First-principles data

LDA run on Mg2TiGeO6 [#146] finished: a = 4.973 Å, lattice parameter c = 13.61 Å
PBEsol run on IrCo2NiAl4 [#47], substitutional copper impurity at the cobalt site (Cu_Co) (site 1 of 2), with 25% copper finished: a = 2.900 Å, unit-cell parameter b = 5.821 Å, lattice parameter c = 5.766 Å, mean distance between the dopant and its 8 nearest neighbours = 2.485 Å, relative variation of the volume per atom = 1.554 %
PBEsol run on BaMoO3 [Cmmm], Sc substituting for Mo, under +2% of biaxial strain in the (110) plane (on the ordered crystal's own axes), 25% Sc finished: a = 5.644 Å, unit-cell parameter b = 5.786 Å, lattice parameter c = 4.091 Å, mean distance between the dopant and its 6 nearest neighbours = 2.091 Å, relative variation of the volume per atom = 1.256 %
rev-vdW-DF2 run on SnSb2S2Te2 [#160], substitutional arsenic impurity at the tellurium site (As_Te) (3-fold site), 1 out of 8 finished: a = 4.122 Å, lattice parameter c = 39.15 Å, mean distance between the dopant and its 3 nearest neighbours = 2.760 Å, relative variation of the volume per atom = -2.128 %
PBEsol run on RbCd4As3 [#166], substitutional selenium impurity at the arsenic site (Se_As) (8-fold site), 1 out of 12 finished: a = 4.494 Å, lattice parameter c = 36.63 Å, mean distance between the dopant and its 8 nearest neighbours = 2.985 Å, relative variation of the volume per atom = 0.973 %
r²SCAN run on GaSe, 2D sheet finished: a = 3.769 Å, vertical height h between the lowest and highest atoms = 4.753 Å
PBE run on W [Im-3m] finished: a = 3.183 Å, ρ_calc = 18.94 g/cc, avg. NN distance r_NN = 2.756 Å, minimum nearest-neighbour distance = 2.756 Å; vs observed: a = 3.15 Å (bcc, 298 K), density 19.3 g/cm³ (cubic)
PBE run on NiAl2 [#11] finished: a = 4.462 Å, unit-cell parameter b = 2.805 Å, lattice parameter c = 6.576 Å, ρ_calc = 4.551 g/cc, avg. NN distance r_NN = 2.500 Å, lattice angle β of the conventional cell = 92.54 degrees